Calculated properties

We ran LDA on CdS in P63mc and found that its electron band mass is 0.10 m_e. Experiment gives CdS (phase not stated) an electron mass of 0.21 m_e (averaged effective mass).

We ran PBEsol on BeHgZn3Se5 in No. 5 (C2 order with 50% unlike pairs) and found that its electron band mass is 0.09 m_e.

When RbNaZn3O4 in No. 8 is calculated with PBEsol, the electron band mass is 0.24 m_e.

When ordered Cs0.5Na0.5CdP in No. 99 is calculated with r²SCAN, the electron band mass is 0.13 m_e.

We ran r²SCAN on Cu4CdSi2S7 in C2 and found that its electron band mass is 0.23 m_e.

We ran optB88-vdW on B2 magnesia (at 4 GPa) and found that its electron band mass is 0.26 m_e.

We ran GLLB-SC on β-trilithium nitride and found that its electron band mass is 0.43 m_e.

We ran LDA on Cd2InTaO6 in No. 146 and found that its electron band mass is 0.29 m_e.

When BaHfSb2O8 in No. 12 (-1.5% biaxial strain in the (001) plane) is calculated with r²SCAN, the electron band mass is 0.48 m_e.

We ran r²SCAN on BaSi7P10 in No. 1 (+1.6% biaxial strain in the (001) plane) (remark: doubtful) and found that its electron band mass is 0.37 m_e.

We ran AM05 on KAgC2N2 in No. 166 (-3% uniaxial strain along [1-100]) (remark: doubtful) and found that its electron band mass is 0.84 m_e.

We ran PBEsol on NaZnSeH in No. 166 and found that its electron band mass is 0.18 m_e.